Compound, Symmetry, Functional, B_0 [GPa]
Ba2TaSb3, "Pnma, #62", r2SCAN, 32
ZnSnF6, "R-3, #148", r2SCAN+rVV10, 37
Ba2Zr6N9, "P-31m, #162", r2SCAN, 153
CsSr3Ge4, "Pmmn, #59", r2SCAN, 27